Relaxed structures from a DFT study of P on N's site at the threading edge (a-type) dislocation in AlN (P63mc)

They can include metastable forms and reference structures, such as a clean host or a free molecule. Learned potentials proposed many of the starting structures, and made any amorphous part.

The defect in the dipole's cell (Al340N339P, charge -1, net moment 1 μB), relaxed in r2SCAN:
680
Lattice="26.4386 0 -0.0002 1.6211 26.9622 -0.0001 0 0 9.9566" pbc="T T T"
Al 23.505 18.913 -0.001
Al 20.926 18.981 0.074
Al 24.223 21.934 0.053
Al 20.043 21.996 0.07
N 8.988 9.063 1.822
N 22.211 16.198 1.837
N 23.577 18.978 1.839
N 22.177 0.149 1.901
N 18.903 0.191 1.901
N 25.489 0.266 1.898
N 2.373 0.435 1.897
N 15.574 0.383 1.901
N 5.688 0.604 1.898
N 12.258 0.576 1.899
N 8.973 0.674 1.9
N 20.56 2.82 1.896
N 23.795 2.83 1.897
N 0.635 2.941 1.897
N 17.313 2.904 1.899
N 3.95 3.11 1.899
N 14.008 3.086 1.901
N 7.308 3.314 1.902
N 10.656 3.306 1.903
N 19.002 5.519 1.894
N 22.18 5.478 1.893
N 25.369 5.52 1.894
N 2.159 5.649 1.899
N 15.797 5.641 1.9
N 5.454 5.867 1.907
N 12.512 5.863 1.908
N 8.98 6.254 1.934
N 20.658 8.187 1.884
N 23.722 8.18 1.885
N 17.616 8.287 1.885
N 26.777 8.272 1.885
N 3.339 8.462 1.882
N 14.631 8.473 1.882
N 6.215 8.751 1.858
N 11.76 8.754 1.859
N 22.195 10.878 1.875
N 25.182 10.931 1.876
N 19.214 10.956 1.876
N 1.69 11.116 1.879
N 16.279 11.149 1.878
N 4.594 11.369 1.874
N 13.377 11.383 1.873
N 7.489 11.62 1.86
N 10.483 11.623 1.859
N 20.723 13.606 1.864
N 23.68 13.579 1.865
N 17.816 13.83 1.873
N 26.599 13.769 1.873
N 3.065 14.02 1.878
N 14.904 14.048 1.874
N 5.991 14.234 1.873
N 11.978 14.244 1.871
N 8.985 14.309 1.871
N 25.093 16.396 1.857
N 19.342 16.495 1.858
N 1.539 16.678 1.878
N 16.429 16.722 1.872
N 4.479 16.877 1.878
N 13.485 16.897 1.875
N 7.474 16.981 1.877
N 10.49 16.987 1.876
N 20.956 19.122 1.906
N 26.371 19.323 1.87
N 18.041 19.378 1.857
N 2.886 19.513 1.88
N 15.065 19.548 1.875
N 5.913 19.631 1.882
N 8.975 19.679 1.882
N 12.036 19.65 1.88
N 24.167 21.821 1.939
N 19.987 21.973 1.888
N 16.855 22.134 1.875
N 27.432 22.06 1.883
N 4.2 22.22 1.889
N 7.38 22.316 1.889
N 10.543 22.336 1.888
N 13.698 22.274 1.885
N 22.154 24.402 1.906
N 25.54 24.544 1.899
N 2.431 24.733 1.895
N 18.738 24.66 1.902
N 15.44 24.837 1.894
N 5.714 24.891 1.894
N 8.96 24.977 1.894
N 12.19 24.959 1.894
Al 18.414 21.158 2.449
Al 18.924 1.996 2.476
Al 22.173 1.957 2.475
Al 25.453 2.06 2.477
Al 2.324 2.224 2.477
Al 15.627 2.172 2.478
Al 5.658 2.404 2.477
Al 12.302 2.377 2.478
Al 8.981 2.486 2.477
Al 20.581 4.617 2.478
Al 23.78 4.627 2.478
Al 0.569 4.73 2.48
Al 17.375 4.7 2.479
Al 3.844 4.895 2.482
Al 14.116 4.874 2.483
Al 7.206 5.103 2.501
Al 10.766 5.094 2.503
Al 19.104 7.314 2.482
Al 22.187 7.273 2.481
Al 25.277 7.315 2.482
Al 1.909 7.437 2.485
Al 16.053 7.435 2.484
Al 4.908 7.629 2.487
Al 13.066 7.628 2.486
Al 7.734 7.934 2.492
Al 10.244 7.934 2.494
Al 20.682 9.978 2.479
Al 23.702 9.97 2.48
Al 17.69 10.084 2.48
Al 26.708 10.065 2.482
Al 3.225 10.258 2.481
Al 14.749 10.275 2.478
Al 6.125 10.525 2.477
Al 11.851 10.53 2.476
Al 8.988 10.761 2.475
Al 19.213 12.744 2.475
Al 22.193 12.658 2.475
Al 25.184 12.712 2.478
Al 1.682 12.91 2.478
Al 16.296 12.953 2.475
Al 4.591 13.157 2.478
Al 13.385 13.174 2.476
Al 7.506 13.37 2.48
Al 10.469 13.374 2.479
Al 23.693 15.342 2.474
Al 20.702 15.378 2.469
Al 17.822 15.634 2.47
Al 26.607 15.554 2.475
Al 3.066 15.814 2.479
Al 14.91 15.846 2.474
Al 6.003 16.008 2.48
Al 11.969 16.02 2.478
Al 8.985 16.08 2.48
Al 22.196 17.922 2.466
Al 25.061 18.163 2.472
Al 19.419 18.308 2.478
Al 1.467 18.474 2.478
Al 16.511 18.525 2.469
Al 4.431 18.662 2.479
Al 13.529 18.685 2.474
Al 7.457 18.762 2.478
Al 10.502 18.769 2.477
Al 22.77 20.543 2.496
Al 25.916 21.068 2.48
Al 2.649 21.288 2.47
Al 15.248 21.334 2.465
Al 5.816 21.414 2.473
Al 12.108 21.436 2.472
Al 8.968 21.464 2.474
Al 23.888 23.63 2.482
Al 20.36 23.654 2.474
Al 27.256 23.838 2.471
Al 17.049 23.91 2.464
Al 4.11 24.004 2.472
Al 7.356 24.105 2.473
Al 10.572 24.125 2.473
Al 13.79 24.061 2.47
Al 22.149 26.238 2.47
Al 25.477 26.344 2.475
Al 18.818 26.431 2.477
Al 2.368 26.52 2.474
Al 15.502 26.626 2.473
Al 5.683 26.682 2.474
Al 8.964 26.775 2.474
Al 12.22 26.757 2.474
N 7.701 7.845 4.345
N 10.274 7.843 4.346
N 8.988 10.731 4.332
N 20.689 15.347 4.346
N 23.695 15.328 4.349
N 22.172 17.91 4.309
N 25.066 18.134 4.338
N 19.366 18.237 4.346
N 18.921 2.02 4.388
N 22.176 1.98 4.387
N 25.457 2.088 4.386
N 15.625 2.198 4.39
N 2.326 2.254 4.387
N 5.662 2.433 4.391
N 12.295 2.406 4.393
N 8.98 2.51 4.393
N 20.583 4.63 4.383
N 23.781 4.642 4.382
N 0.567 4.75 4.383
N 17.378 4.715 4.385
N 3.84 4.918 4.388
N 14.12 4.894 4.39
N 7.221 5.135 4.395
N 10.746 5.129 4.397
N 19.109 7.311 4.374
N 22.188 7.274 4.374
N 25.274 7.315 4.374
N 1.895 7.431 4.372
N 16.067 7.423 4.372
N 4.877 7.605 4.365
N 13.097 7.601 4.366
N 20.681 9.966 4.367
N 23.705 9.961 4.368
N 17.684 10.065 4.368
N 26.714 10.052 4.369
N 3.232 10.238 4.368
N 14.743 10.251 4.368
N 6.13 10.496 4.357
N 11.846 10.499 4.357
N 22.193 12.642 4.359
N 19.2 12.72 4.36
N 25.195 12.697 4.362
N 1.699 12.887 4.367
N 16.278 12.924 4.365
N 4.606 13.134 4.365
N 13.369 13.148 4.364
N 7.514 13.349 4.355
N 10.46 13.352 4.354
N 26.623 15.53 4.361
N 17.801 15.596 4.36
N 3.08 15.792 4.368
N 14.893 15.82 4.364
N 6.011 15.992 4.365
N 11.957 16.002 4.363
N 8.984 16.066 4.363
N 1.468 18.454 4.368
N 16.487 18.499 4.362
N 4.433 18.651 4.372
N 13.516 18.672 4.368
N 7.456 18.757 4.371
N 10.496 18.763 4.37
N 22.885 20.609 4.385
N 18.309 21.147 4.354
N 25.936 21.078 4.386
N 2.651 21.294 4.384
N 15.224 21.336 4.376
N 5.815 21.421 4.38
N 12.1 21.441 4.377
N 8.964 21.47 4.378
N 20.39 23.683 4.389
N 23.9 23.655 4.392
N 17.038 23.94 4.384
N 27.259 23.864 4.387
N 4.111 24.026 4.385
N 7.356 24.123 4.383
N 10.569 24.142 4.382
N 13.783 24.081 4.383
N 22.15 26.264 4.394
N 25.481 26.375 4.389
N 18.821 26.454 4.392
N 2.372 26.552 4.386
N 5.686 26.711 4.387
N 15.495 26.658 4.388
N 8.964 26.798 4.387
N 12.215 26.781 4.387
Al 5.441 5.875 4.942
Al 12.529 5.867 4.942
Al 8.986 6.308 4.863
Al 8.988 9.004 4.944
Al 23.534 18.944 4.934
Al 20.902 19.156 4.896
Al 24.189 21.83 4.931
Al 18.898 0.205 4.963
Al 22.171 0.166 4.961
Al 25.487 0.291 4.963
Al 15.58 0.393 4.965
Al 2.372 0.463 4.964
Al 5.69 0.627 4.963
Al 12.261 0.594 4.963
Al 8.976 0.691 4.962
Al 20.558 2.833 4.964
Al 23.794 2.848 4.963
Al 17.313 2.919 4.963
Al 0.632 2.964 4.963
Al 3.949 3.135 4.961
Al 14.013 3.103 4.962
Al 7.31 3.338 4.955
Al 10.658 3.328 4.956
Al 19.006 5.525 4.963
Al 22.18 5.487 4.964
Al 25.364 5.532 4.963
Al 15.808 5.647 4.959
Al 2.147 5.66 4.959
Al 20.658 8.184 4.966
Al 23.72 8.18 4.967
Al 17.619 8.279 4.966
Al 26.773 8.268 4.967
Al 3.332 8.448 4.968
Al 14.638 8.456 4.967
Al 6.219 8.716 4.958
Al 11.757 8.717 4.958
Al 19.207 10.945 4.967
Al 22.193 10.872 4.967
Al 25.186 10.924 4.968
Al 1.699 11.1 4.968
Al 16.27 11.131 4.965
Al 4.606 11.347 4.966
Al 13.367 11.36 4.964
Al 7.502 11.591 4.964
Al 10.474 11.594 4.963
Al 20.713 13.597 4.964
Al 23.679 13.576 4.966
Al 17.802 13.811 4.962
Al 26.611 13.752 4.967
Al 3.08 13.999 4.967
Al 14.892 14.029 4.963
Al 6.006 14.214 4.968
Al 11.967 14.225 4.966
Al 8.987 14.294 4.966
Al 22.191 16.215 4.959
Al 25.093 16.379 4.967
Al 19.331 16.475 4.96
Al 1.544 16.659 4.967
Al 16.425 16.707 4.959
Al 4.486 16.861 4.97
Al 13.48 16.883 4.966
Al 7.478 16.971 4.969
Al 10.489 16.978 4.968
Al 26.345 19.301 4.972
Al 18.047 19.37 4.959
Al 2.874 19.502 4.972
Al 15.071 19.54 4.965
Al 5.91 19.628 4.971
Al 12.039 19.647 4.968
Al 8.976 19.678 4.969
Al 19.983 21.871 4.973
Al 16.853 22.143 4.97
Al 27.432 22.073 4.975
Al 4.197 22.232 4.969
Al 7.38 22.326 4.967
Al 10.545 22.343 4.966
Al 13.702 22.28 4.966
Al 22.134 24.415 4.964
Al 18.761 24.637 4.968
Al 25.529 24.569 4.966
Al 2.427 24.759 4.965
Al 5.714 24.912 4.966
Al 15.448 24.852 4.963
Al 8.963 24.993 4.965
Al 12.194 24.974 4.964
N 6.215 8.751 6.836
N 11.76 8.754 6.837
N 8.988 9.063 6.801
N 7.49 11.62 6.838
N 10.484 11.623 6.838
N 20.724 13.61 6.841
N 23.679 13.583 6.841
N 11.978 14.244 6.85
N 8.985 14.31 6.849
N 22.21 16.212 6.817
N 25.091 16.404 6.844
N 19.351 16.51 6.848
N 16.432 16.726 6.849
N 23.567 18.998 6.794
N 20.982 19.155 6.766
N 18.051 19.389 6.844
N 24.115 21.814 6.825
N 20.044 21.956 6.808
N 22.176 0.15 6.878
N 18.904 0.19 6.88
N 25.488 0.264 6.875
N 2.372 0.434 6.875
N 15.575 0.38 6.877
N 5.687 0.604 6.877
N 12.259 0.576 6.878
N 8.973 0.674 6.879
N 20.56 2.82 6.874
N 23.795 2.83 6.875
N 0.634 2.94 6.875
N 17.314 2.903 6.877
N 3.95 3.11 6.877
N 14.009 3.085 6.878
N 7.308 3.314 6.88
N 10.656 3.305 6.881
N 19.002 5.519 6.873
N 22.18 5.479 6.871
N 25.369 5.521 6.873
N 2.158 5.649 6.877
N 15.797 5.641 6.878
N 5.454 5.867 6.885
N 12.513 5.863 6.886
N 8.98 6.254 6.912
N 20.658 8.187 6.863
N 23.722 8.181 6.863
N 17.616 8.287 6.863
N 26.776 8.273 6.863
N 3.339 8.462 6.86
N 14.631 8.473 6.86
N 22.195 10.879 6.853
N 25.182 10.932 6.854
N 19.215 10.958 6.854
N 1.69 11.117 6.858
N 16.279 11.151 6.857
N 4.594 11.37 6.853
N 13.377 11.383 6.851
N 17.818 13.834 6.852
N 26.598 13.772 6.853
N 3.065 14.021 6.856
N 14.905 14.049 6.853
N 5.991 14.234 6.851
N 1.538 16.68 6.856
N 4.479 16.877 6.857
N 13.486 16.898 6.853
N 7.474 16.981 6.856
N 10.491 16.988 6.855
N 26.363 19.326 6.855
N 2.882 19.512 6.859
N 15.071 19.548 6.854
N 5.912 19.631 6.861
N 8.975 19.679 6.861
N 12.038 19.65 6.859
N 16.873 22.132 6.872
N 27.412 22.054 6.879
N 4.194 22.218 6.87
N 7.379 22.316 6.868
N 10.544 22.335 6.867
N 13.703 22.272 6.868
N 22.152 24.404 6.89
N 25.534 24.539 6.879
N 18.745 24.648 6.875
N 2.428 24.731 6.873
N 15.442 24.835 6.872
N 5.713 24.89 6.873
N 8.96 24.977 6.873
N 12.19 24.959 6.873
Al 22.483 20.555 7.005
Al 23.689 15.346 7.446
Al 20.707 15.382 7.445
Al 17.828 15.642 7.446
Al 22.203 17.949 7.418
Al 25.034 18.184 7.438
Al 19.463 18.341 7.411
Al 16.523 18.527 7.445
Al 25.835 21.073 7.419
Al 18.46 21.164 7.42
Al 2.635 21.286 7.447
Al 15.257 21.332 7.446
Al 20.371 23.649 7.43
Al 23.881 23.594 7.435
Al 27.248 23.836 7.446
Al 17.052 23.913 7.443
Al 13.792 24.06 7.449
Al 22.151 26.238 7.45
Al 25.474 26.34 7.448
Al 18.924 1.996 7.454
Al 22.173 1.957 7.453
Al 25.453 2.059 7.454
Al 2.323 2.223 7.455
Al 15.627 2.171 7.455
Al 5.658 2.404 7.455
Al 12.302 2.377 7.456
Al 8.981 2.485 7.456
Al 20.581 4.617 7.456
Al 23.78 4.627 7.457
Al 0.569 4.73 7.458
Al 17.375 4.7 7.458
Al 3.844 4.895 7.461
Al 14.117 4.874 7.461
Al 7.206 5.103 7.479
Al 10.766 5.094 7.481
Al 19.104 7.315 7.46
Al 22.187 7.273 7.459
Al 25.277 7.315 7.46
Al 1.909 7.438 7.463
Al 16.053 7.435 7.462
Al 4.908 7.629 7.465
Al 13.066 7.628 7.465
Al 7.734 7.934 7.47
Al 10.244 7.934 7.472
Al 20.683 9.979 7.457
Al 23.702 9.971 7.457
Al 17.69 10.085 7.458
Al 26.708 10.066 7.46
Al 3.225 10.258 7.459
Al 14.749 10.275 7.457
Al 6.126 10.525 7.455
Al 11.851 10.53 7.454
Al 8.988 10.761 7.453
Al 19.215 12.746 7.452
Al 22.193 12.659 7.451
Al 25.183 12.714 7.455
Al 1.682 12.911 7.457
Al 16.298 12.955 7.453
Al 4.591 13.157 7.456
Al 13.386 13.174 7.454
Al 7.506 13.37 7.458
Al 10.469 13.374 7.457
Al 26.605 15.56 7.453
Al 3.065 15.815 7.456
Al 14.914 15.848 7.451
Al 6.002 16.008 7.458
Al 11.97 16.021 7.456
Al 8.986 16.08 7.458
Al 1.457 18.477 7.455
Al 4.428 18.662 7.456
Al 13.533 18.686 7.452
Al 7.456 18.762 7.456
Al 10.503 18.77 7.455
Al 5.813 21.414 7.452
Al 12.111 21.436 7.451
Al 8.968 21.464 7.453
Al 4.107 24.003 7.45
Al 7.355 24.104 7.452
Al 10.573 24.125 7.452
Al 18.82 26.426 7.451
Al 2.366 26.518 7.452
Al 15.503 26.626 7.452
Al 5.682 26.681 7.452
Al 8.964 26.774 7.452
Al 12.22 26.756 7.452
N 4.877 7.606 9.344
N 13.096 7.602 9.344
N 7.701 7.845 9.323
N 10.274 7.843 9.324
N 20.68 9.965 9.345
N 23.705 9.96 9.346
N 17.683 10.065 9.346
N 26.716 10.051 9.346
N 3.232 10.239 9.347
N 14.742 10.252 9.346
N 6.13 10.497 9.335
N 11.846 10.5 9.335
N 8.988 10.731 9.31
N 22.193 12.638 9.337
N 19.197 12.716 9.338
N 25.199 12.691 9.339
N 1.699 12.89 9.345
N 16.278 12.926 9.343
N 4.606 13.135 9.344
N 13.369 13.149 9.342
N 7.514 13.349 9.333
N 10.46 13.353 9.333
N 20.686 15.335 9.322
N 23.706 15.309 9.322
N 26.622 15.537 9.338
N 17.801 15.6 9.334
N 3.078 15.795 9.346
N 14.895 15.823 9.342
N 6.011 15.993 9.343
N 11.958 16.003 9.341
N 8.984 16.067 9.342
N 22.19 17.857 9.288
N 25.036 18.156 9.317
N 19.405 18.256 9.311
N 1.453 18.459 9.347
N 16.507 18.504 9.339
N 13.525 18.674 9.346
N 7.455 18.757 9.35
N 10.498 18.763 9.349
P 22.178 20.925 9.324
N 18.434 21.153 9.346
N 18.922 2.025 9.366
N 22.177 1.986 9.365
N 25.46 2.094 9.363
N 15.623 2.204 9.367
N 2.327 2.255 9.365
N 5.662 2.433 9.37
N 12.294 2.406 9.371
N 8.98 2.51 9.371
N 20.583 4.632 9.361
N 23.781 4.644 9.36
N 17.378 4.717 9.363
N 0.568 4.751 9.361
N 3.841 4.918 9.366
N 14.119 4.895 9.368
N 7.221 5.135 9.373
N 10.746 5.129 9.375
N 19.109 7.312 9.352
N 22.188 7.274 9.352
N 25.274 7.315 9.352
N 1.896 7.431 9.35
N 16.066 7.424 9.35
N 4.427 18.652 9.35
N 25.859 21.09 9.366
N 2.635 21.292 9.361
N 15.255 21.333 9.354
N 5.811 21.421 9.358
N 12.109 21.44 9.356
N 8.966 21.47 9.357
N 23.932 23.694 9.373
N 20.369 23.752 9.361
N 17.046 23.942 9.362
N 27.258 23.869 9.364
N 4.11 24.025 9.363
N 7.356 24.122 9.361
N 10.571 24.141 9.361
N 13.788 24.079 9.361
N 22.155 26.278 9.372
N 25.488 26.395 9.364
N 18.814 26.474 9.366
N 2.372 26.553 9.364
N 5.686 26.71 9.365
N 15.496 26.657 9.366
N 8.964 26.797 9.365
N 12.216 26.78 9.365
Al 8.986 6.308 9.841
Al 18.897 0.211 9.939
Al 22.175 0.174 9.94
Al 25.492 0.301 9.941
Al 15.577 0.402 9.943
Al 2.373 0.464 9.942
Al 5.69 0.626 9.941
Al 12.262 0.594 9.941
Al 8.976 0.691 9.94
Al 20.558 2.835 9.942
Al 17.312 2.921 9.941
Al 23.795 2.85 9.941
Al 0.634 2.967 9.941
Al 3.949 3.135 9.94
Al 14.011 3.106 9.94
Al 7.31 3.338 9.933
Al 10.658 3.328 9.934
Al 19.006 5.526 9.941
Al 22.18 5.487 9.942
Al 25.365 5.532 9.941
Al 15.808 5.648 9.937
Al 2.148 5.661 9.937
Al 5.441 5.875 9.92
Al 12.528 5.868 9.921
Al 20.658 8.184 9.945
Al 23.72 8.179 9.945
Al 17.619 8.279 9.945
Al 26.774 8.268 9.946
Al 3.333 8.449 9.946
Al 14.638 8.456 9.945
Al 6.219 8.717 9.936
Al 11.757 8.718 9.936
Al 8.988 9.004 9.922
Al 19.206 10.943 9.945
Al 22.193 10.869 9.946
Al 25.188 10.92 9.947
Al 1.699 11.101 9.946
Al 16.27 11.132 9.943
Al 4.606 11.348 9.944
Al 13.367 11.361 9.943
Al 7.502 11.592 9.942
Al 10.474 11.595 9.942
Al 20.71 13.587 9.943
Al 23.684 13.563 9.946
Al 17.802 13.811 9.939
Al 26.61 13.755 9.944
Al 3.08 14.001 9.945
Al 14.892 14.03 9.942
Al 6.006 14.215 9.946
Al 11.967 14.226 9.944
Al 8.987 14.295 9.944
Al 22.201 16.165 9.938
Al 25.089 16.38 9.937
Al 19.33 16.467 9.928
Al 1.543 16.662 9.946
Al 16.426 16.709 9.939
Al 4.486 16.862 9.948
Al 13.481 16.884 9.944
Al 7.478 16.972 9.947
Al 10.49 16.978 9.946
Al 26.329 19.308 9.947
Al 18.067 19.372 9.934
Al 15.082 19.539 9.944
Al 5.908 19.628 9.949
Al 12.044 19.646 9.946
Al 8.977 19.677 9.947
Al 16.899 22.139 9.937
Al 27.417 22.076 9.937
Al 4.191 22.231 9.945
Al 7.379 22.325 9.945
Al 10.55 22.342 9.944
Al 13.717 22.278 9.942
Al 22.137 24.433 9.937
Al 25.547 24.6 9.939
Al 18.752 24.67 9.948
Al 2.429 24.76 9.944
Al 15.452 24.85 9.942
Al 5.714 24.911 9.944
Al 8.964 24.992 9.943
Al 12.197 24.972 9.942
Al 2.867 19.502 9.95
